First-principles data

monoclinic In8PAs3Sb4 (Pm, monoclinic), neutral point defect V_As (site 3 of 3), pure-element reservoirs, 32-atom supercell / DFT (r2SCAN) / defect formation energy 2.65 eV